DFT results

| Formula | Symmetry | Theory | Volume per atom [A^3/atom] |
|---|---|---|---|
| Ga<sub>7</sub>MnAg<sub>8</sub>O<sub>16</sub> | #12 | hybrid DFT (HSE06) | 12 |